Calculated properties

GexCd1−xTe (x = 0.867) (R3m), random alloy by r²SCAN+rVV10 (remark: The semilocal gap was 0.05 eV narrower at other k-points than at the end members' valleys, so the gap is too wide by about that) => ΔE_f -0.09 eV per atom
Ru2P (Pnma) by r2SCAN meta-GGA => ΔE_f -0.44 eV per atom
NiTe2 (Pa-3) by r2SCAN meta-GGA => ΔE_f -0.16 eV per atom [lab value: NiTe2 (P-3m1): formation enthalpy = -21 kcal/mol, or -0.304 eV/atom (298 K)]
AgInSe2 (R-3m) by r2SCAN meta-GGA => ΔE_f -0.47 eV per atom [lab value: AgInSe2 (I-42d): formation enthalpy = -241.8 kJ/mol]
Pb3SnTe4 (Pm-3m) by r²SCAN+rVV10 => ΔE_f -0.43 eV per atom
LuInSi2O7 (C2/m), random alloy by r2SCAN meta-GGA => ΔE_f -2.99 eV per atom
Ca(BF4)2 (R-3) by r²SCAN+rVV10 => ΔE_f -3.47 eV per atom
Cu3PO4 (P-3m1) by r2SCAN meta-GGA => ΔE_f -1.26 eV per atom
NbxTa1−xS2 (x = 0.75) (P6_3/mmc), random alloy by r²SCAN+rVV10 => ΔE_f -1.22 eV per atom
zinc-blende BP (F-43m) by r2SCAN meta-GGA => ΔE_f -0.48 eV per atom [lab value: formation enthalpy = -27.6 kcal/mol, or -0.598 eV/atom (cubic, 298 K)]
Zr0.5Sc0.5B12 (Fm-3m), random alloy by r2SCAN meta-GGA => ΔE_f -0.23 eV per atom
pyrochlore Lu2V2O7 by r²SCAN+U => ΔE_f -3.18 eV per atom